Q: What does HSE06 give for Pb_Au in CaAuBi (Cmc21, #36) (substituted fraction x = 1/8)?
A: The density of electronic states g(E) within roughly 0.4 eV on either side of the Fermi level is 0.236 states/eV per atom.

Task: estimate the rev-vdW-DF2 result for LaNiSb (P63/mmc, #194).
Answer: density of electronic states g(E) within roughly 0.4 eV on either side of the Fermi level 0.632 states/eV per atom

Task: estimate the r2SCAN+SOC result for Al_Zn (site 2 of 2) in PtCu3Zn4 (Pmma, #51) (substituted fraction x = 1/16).
Answer: density of electronic states g(E) within roughly 0.4 eV on either side of the Fermi level 0.282 states/eV per atom

Task: estimate the HISS result for V_W (q = 0) in ordered W0.5Mo0.5Rh (Pmm2, #25) (32-atom host supercell).
Answer: density of electronic states g(E) within roughly 0.4 eV on either side of the Fermi level 0.636 states/eV per atom

Task: estimate the HSE06 result for Li_Zn in Au7Zn (Fm-3m, #225) (substituted fraction x = 1/4).
Answer: density of electronic states g(E) within roughly 0.4 eV on either side of the Fermi level 0.256 states/eV per atom

Q: What does AM05 give for In_Pd in SrMgPdGe2 (I-4m2, #119) (substituted fraction x = 1/5)?
A: The density of electronic states g(E) within roughly 0.4 eV on either side of the Fermi level is 0.283 states/eV per atom.

Task: estimate the PBEsol result for Rh_Si (q = 0) in EuRhAl4Si2 (P4/mmm, #123) (32-atom host supercell).
Answer: density of electronic states g(E) within roughly 0.4 eV on either side of the Fermi level 0.774 states/eV per atom, spin polarization near the Fermi level 60.67 %, total magnetization of the cell 27.31 μ_B and largest single-site spin moment (m_max) 6.705 μ_B

Q: What does PBEsol give for La2Cr2CSi2 (I4/mmm, #139)?
A: The density of electronic states g(E) within roughly 0.4 eV on either side of the Fermi level is 0.899 states/eV per atom.

Q: What does PBEsol give for MnSnSb2O8 (Cmmm, #65) (remark: not the ground state)?
A: The density of electronic states g(E) within roughly 0.4 eV on either side of the Fermi level is 0.183 states/eV per atom, the spin polarization near the Fermi level is 64.76 %, the Hill shear modulus is 69.07 GPa, the Young's modulus (Voigt–Reuss–Hill average) is 182.6 GPa, the largest single-site spin moment (m_max) is 3.898 μ_B and the polycrystalline Poisson's ratio ν (Hill average) is 0.322.

Q: What does HSEsol give for SrRuP (P4/nmm, #129)?
A: The density of electronic states g(E) within roughly 0.4 eV on either side of the Fermi level is 0.397 states/eV per atom.

Q: What does WC give for Mg_Bi (q = 0) in Mg2BiN (R-3m, #166) (28-atom host supercell)?
A: The density of electronic states g(E) within roughly 0.4 eV on either side of the Fermi level is 0.149 states/eV per atom.

Task: estimate the r2SCAN+SOC result for Hf5In3 (P63/mcm, #193).
Answer: density of electronic states g(E) within roughly 0.4 eV on either side of the Fermi level 0.762 states/eV per atom